Ta5Mo4Pt in P4/mmm by r²SCAN -> elastic constant C11 392 GPa, elastic constant C12 183 GPa, elastic constant C13 157 GPa, elastic constant C33 415 GPa, elastic constant C44 62.7 GPa, elastic constant C66 64.7 GPa